Simulation summary

crystal, symmetry, case, measured, method, remark, result
Al3PAsSb, Cm, "(010) surface, 8.2 Å film", -, DFT (PBEsol), -, γ_surf 0.74 J/m²
NbP, I41md, "Sn substituting for P, 1 in 18", -, DFT (r2SCAN), doubtful: it includes the strain energy of another functional's geometry, ΔE_sub 3.45 eV
Cr2CGe MAX phase, P6_3/mmc, -, -, DFT (PBEsol), -, D(E) averaged from about 0.4 eV below to about 0.4 eV above E_F 0.979 states/eV per atom
wurtzite AlAs(10-10) slab, P6_3mc, 3.5 Å thick film, -, r2SCAN+D3(BJ), doubtful: it includes the strain energy of another functional's geometry, γ_surf 0.72 J/m²
Mo3C2P, R32, "v_Mo^0 defect, 24 atoms per supercell", -, DFT (PBE), -, D(E) averaged from about 0.4 eV below to about 0.4 eV above E_F 0.397 states/eV per atom
Sn3Ge2Si, P3m1, -, -, DFT (PBE), -, cell length a 4.348 Å; unit cell dimension c 10.77 Å
PtScMgSi(10-10) slab, P6_3mc, 7.5 Å thick film, -, DFT (PBEsol), -, average nearest-neighbor distance ⟨d_NN⟩ 2.568 Å; separation of the film's two opposite outermost atomic planes 6.333 Å; shortest nearest-neighbor distance 2.345 Å
HfZr2TiN4, P4/mmm, -, -, RPBE, -, D(E) averaged from about 0.4 eV below to about 0.4 eV above E_F 0.395 states/eV per atom
MoHfCN, P3m1, "Zr_Hf defect, 1/9 substitution", -, DFT (r2SCAN), -, D(E) averaged from about 0.4 eV below to about 0.4 eV above E_F 0.368 states/eV per atom
WMoCuAl5, P4/mmm, "neutral Al-on-W antisite, 32-atom cell", -, DFT (PBE), -, mean outward relaxation of the nearest neighbours around the defect 0.012 Å; maximum displacement of a host atom from its unrelaxed position 0.076 Å
Al3As2Sb(100) slab, I-4m2, 8.3 Å thick film, -, DFT (PBEsol), -, conduction band minimum below the vacuum level 4.14 eV
orthorhombic KCNS(010) slab, -, 13.1 Å thick film, -, DFT (PBE), -, calculated smallest valence-to-conduction band gap at the same k-point 4.199 eV
Ag2NiPd(110) slab, Pmmm, 6.9 Å thick film, -, PET-OMat-S (machine-learned potential), -, γ_surf 1.03 J/m²
InSc5N6(100) slab, C2/m, 9.6 Å thick film, -, TPSS, -, ionization potential 3.35 eV
In4Se3S, Pmn2_1, -, -, r2SCAN+D4, -, harmonic average of the effective mass of holes over crystal directions 0.238 mₑ
InS, P6_3/mmc, "sheet, thickness of 2 layers", -, HSE06@PBE, -, conduction band minimum below the vacuum level 4.42 eV
BiTeI, P3m1, "sheet, thickness of 3 layers", -, PET-MAD-S 1.6+D3(BJ) (machine-learned potential), -, energy of cleavage 0.30 J/m²
HgSnNP, P3m1, "neutral Sn-on-Hg antisite, 36-atom cell, from the pure elements", -, PET-OMat-S (machine-learned potential), -, ΔE_f -1.55 eV
SiC, Imm2, "Al_Si defect, (110)-oriented, in-plane biaxial strain of -3%, 1 of 16 sites doped", -, DFT (PBEsol), -, ΔE_sub 1.96 eV
NiAs-type TiS(10-10) slab, -, 8.5 Å thick film, -, SevenNet-l3i5 (machine-learned potential), -, γ_surf 0.83 J/m²
MoReS2Se2, C2/m, -, -, PBE+D3(BJ), -, V/N 18.1 Å³ per atom
TaYO4, I-4m2, "v_O^0 defect (next to 1 Ta and 2 Y), vs. pure elements, 30 atoms/cell", -, DFT (PBEsol), -, ΔE_f 6.47 eV
Nb2N3, P-3m1, "(10-10) surface, 5.2 Å film", -, DFT (LDA), -, work function 3.68 eV
Tl2Cs2Cl3F3, R3m, -, -, DFT (PBEsol), -, V/N 27.2 Å³ per atom
AlPd, -, "(001) film, slab thickness of about 7 Å", -, RPBE, -, work function 4.17 eV
MgSiP2, Pna21, "(010) surface, 4.0 Å film", -, r2SCAN+rVV10, doubtful: it includes the strain energy of another functional's geometry, γ_surf 0.81 J/m²
hexagonal close-packed Al(10-10) slab, -, 12.4 Å thick film, Al (Fm-3m): work function = 4.28 eV (clean metal electrode), DFT (PBE), -, work function 4.05 eV
AlFe3H, Pm-3m, "Al_Fe^0 defect, vs. pure elements, 40 atoms/cell", -, MACE-MPA-0 (machine-learned potential), -, ΔE_f 0.26 eV
Ta2NbTi2C5, R3m, -, -, DFT (PBEsol), -, cell length a 3.108 Å; unit cell dimension c 37.93 Å
ZnMgSe2, P3m1, "v_Zn^0 defect, -0.8% biaxial strain in the (0001) plane, 36-atom supercell", -, DFT (PBEsol), "doubtful: the moment doesn't fit the electron count, so bands are partly filled on this k-mesh", net μ_spin per cell 0.746 μ_B; largest atomic spin magnetic moment 0.098 μ_B
InSc2Y3N6, P2/m, -, -, DFT (PBEsol), -, calculated largest spacing between adjacent energy levels near the Fermi level 0.455 eV; calculated energy gap between occupied and unoccupied states 0.455 eV
ilmenite-type MgGeO3, R-3, "Ag substituting for Mg, 1 in 8", -, PET-OMat-S (machine-learned potential), -, ΔE_sub 6.52 eV